With PBEsol on HSE06 geometries, we obtain for a niobium-on-hafnium substitution in monoclinic HfO2 (charge -1, spin 1, about C1 symmetry, nucleus: Hf with 7 O at 2.05 to 2.26 Å, 3.39 Å from the atom with the most spin) (remark: hardly checked against measurements for such a metal; the isotropic part lacks core polarization) an isotropic ¹⁷⁷Hf hyperfine coupling a of 4.78 MHz and an axial ¹⁷⁷Hf hyperfine coupling b (A∥ = a + 2b) of -0.02 MHz.

With r²SCAN, we obtain for sulfur atom replacing rhodium at the Σ3 [1-10](111) symmetric tilt grain boundary in RhAl of CsCl type (1 solute atom per 0.61 nm²) (remark: not checked against measurements; a lower, rearranged form isn't counted; the fracture surfaces are metastable) a Rice-Wang change in the work of separation per solute atom (negative if embrittling) (solute at its most stable site on either fracture surface) of -3.11 eV, a change in the work of separation per area (solute at its most stable site on either fracture surface) of -0.81 J/m² and a free-surface segregation energy from a substitutional site in bulk RhAl (negative if bound) (solute at its most stable site on either fracture surface) of -4.98 eV.

With PBEsol, we obtain for molybdenum cluster (2 atoms) on α-phase Al2O3(0001) (fluorinated, 15.3 μ-F per nm²) (lowest-energy isomer identified, without surface reaction) (remark: the same calculation in r2SCAN+rVV10 missed its lab check) a binding energy per atom against isolated adatoms (positive if bound) of 2.33 eV, an energy to detach one atom as an isolated adatom of 4.65 eV, an energy per atom relative to the bulk metal of 4.78 eV and a binding energy per atom against free atoms (positive if bound) of 2.33 eV.

Calculations on slip by 1/2[1-10] on (110) in TiN [Fm-3m] (under 2% compressive biaxial strain in the plane) with PBEsol on r²SCAN geometries (remark: not checked against measurements) yield a unstable stacking fault energy (relaxed only along the normal) of 1644 mJ/m².